Q: What does HSE06 on r²SCAN geometries give for an H atom (neighbours In at 1.78 Å (which has 4 O), Zn at 1.94 Å (4 O), Ga at 2.11 Å (5 O); nearest O at 2.36 and 2.41 Å) at an O vacancy with one H 3.9 Å away (charge -1; as H on metal; the missing O was bonded to 1 In and 2 Ga; the metals nearest to the vacant site are In at 1.4 Å, Ga at 1.7 Å, Zn at 2.2 Å, Ga at 2.8 Å and Zn at 3.6 Å) in a-In–Ga–Zn–O with cation ratio In:Ga:Zn = 1:2:1 (remark: such values missed their lab check, which had only other elements; a learned potential made the glass; metals trap two of the electrons, and in HSE06 such forms are almost never as stable as charge +1; the sign means little, as η is near 1)?
A: The nuclear quadrupole coupling constant C_Q of ²H is 0.044 MHz and the quadrupolar asymmetry parameter η_Q is 0.99.